ZrCoIn5 [P4/mmm] by DFT (r2SCAN) → permittivity at 633 nm (ε1) 9.1, permittivity at 633 nm (ε2) 22
KOH [Cmc21] by hybrid DFT (HSE06) → calculated least direct gap 5.62 eV, calculated band gap with spin-orbit coupling 5.60 eV
RhSnAs [P21/c] by DFT (r2SCAN) → volume 20.0 Å³/atom
Rb4Nd3SmSe8 [R-3m] by r²SCAN+rVV10 → electron density of states mass 1.1 m_e, effective density of conduction states at 300 K 2.9e+19 per cm³, distance to the next conduction band 0.01 eV, hole mass 0.74 m_e, hole density of states mass 1.5 m_e, effective density of valence states at 300 K 4.4e+19 per cm³
Ru6Ga5Sb [Immm] by DFT (r2SCAN) → states at the Fermi level 0.66 per eV per atom
NbVSi [Pnma] by DFT (r2SCAN) → interband ε2 (0.5 eV) 62, interband ε2 (0.75 eV) 52, interband ε2 (1 eV) 38, interband ε2 (1.25 eV) 32, interband ε2 (1.5 eV) 31, interband ε2 (2 eV) 23
La4Ni3Al16 [P4/mmm] by DFT (r2SCAN) → states at the Fermi level per eV per atom of its element (La 5d) 0.39, states at the Fermi level per eV per atom of its element (La 4f) 0.082, states at the Fermi level per eV per atom of its element (Ni 3d) 0.27, states at the Fermi level per eV per atom of its element (Al 3p) 0.16
Y3Au2Ga [P4/mmm] by DFT (r2SCAN) → calculated band gap with spin-orbit coupling 0.00 eV
Y6Sn2SbTe3 [C2/m] by r²SCAN+rVV10 → volume 29.7 Å³/atom
Nb5Ru6Au [Immm], Mössbauer signal from 99Ru nuclei by DFT (r2SCAN) → mean isomer shift against Ru metal -0.09 mm/s
Rb6Ge2O7 [P21/c] by DFT (r2SCAN) → bulk modulus 38 GPa
Pd3Ag6Au2 [P-1] by DFT (r2SCAN) → states at the Fermi level per eV per atom of its element (Pd 4d) 0.27, states at the Fermi level per eV per atom of its element (Ag 4d) 0.041, states at the Fermi level per eV per atom of its element (Au 5d) 0.073
Ta2Nb5Pd2 [P-1] by DFT (r2SCAN) → colour CIELAB (L*) 83, colour CIELAB (a*) 1, colour CIELAB (b*) 4, colour CIELAB (C*) 4
Ca2Rh4Sn3Sb [P-4m2] by DFT (r2SCAN) → interband ε2 (3 eV) 8.0, interband ε2 (5 eV) 6.3
Co2O3 [Pbca] by hybrid DFT (HSE06) → calculated least direct gap 3.58 eV, calculated band gap with spin-orbit coupling 3.56 eV; vs measured: Co2O3 (phase not stated): band gap 1.8 eV (approximate value)
AsP3O9 [Cc] by DFT (r2SCAN) → bulk modulus 34 GPa